First-principles data

UIrSi3 (uranium iridium silicide) in I4mm, no. 107, (1 0 0) surface, 6.2 Å film by PBEsol+D3(BJ) (remark: doubtful: it includes the strain energy of another functional's geometry) => surface formation energy 2.34 J m-2
YRu4As6P6 in R-3 by PBEsol => density of states within about 0.4 eV of the Fermi energy 0.252 states/eV per atom, enthalpy of mixing ΔH_mix from the Im-3 end members YRu4P12 and YRu4As12 28.91 meV atom⁻¹